DFT results

formula  case  method  remark  initial-state In 1s core-level binding energy shift relative to the In average in the defect-free film [eV]  initial-state ΔBE(In 1s) vs. the same atom without the defect [eV]
amorphous InGaZnO₄ quenched at 270 K/ps  In atom (bonded to 5 O; to 6 O without the defect; 3.61 Å from the defect) at interstitial H (charge -1; as a hydroxyl; nearest metals Zn at 2.4 Å, Ga at 2.4 Å, Ga at 2.5 Å, In at 2.7 Å and Zn at 2.7 Å)  r2SCAN  not checked against measurements; a learned potential made the glass; the structure isn't a minimum in HSE06; it may ionize in a larger cell; metals trap two of the electrons, and in HSE06 such forms are almost never as stable as charge +1; without the cell's charged background, about 0.2 eV higher per unit of positive charge; with the core hole its sign may differ  0.05  0.06